First-principles data

| Formula | Symmetry | Case | Theory | Remark | Largest spin moment on one atom [μB] | experiment |
|---|---|---|---|---|---|---|
| AlMn | Pm-3m | - | RPBE | not the ground state | 2.880 | AlMn (τ, P4/mmm): ordered moment = 1.94 μB (for Mn) |
| orthorhombic Ge2MnO6Tl2 | No. 43 | - | r2SCAN | - | 4.450 | - |
| tetragonal Co6MnPt | No. 123 | (100) in-plane biaxial strain of +1.5% | LDA | - | 1.335 | - |
| rhombohedral Cl6FeK3Na | No. 166 | - | HSE06 | - | 3.654 | - |
| trigonal CdMn3Se4 | No. 156 | (0001) in-plane biaxial strain of +1.6% | optB86b-vdW+U | - | 4.603 | - |
| ScMn4Al8 | I4/mmm | - | PBE | - | 1.610 | - |
| tetragonal CdMnTe2 | No. 122 | - | PBE+SOC | not the ground state | 4.314 | - |
| Cr6MoO12 | R-3 | - | PBE+U | - | 2.980 | - |